First-principles data

Q: What does DFT-PBEsol give for PtNi₆Zn₂ [C2/m]?
A: The volume is 11.4 Å³/atom.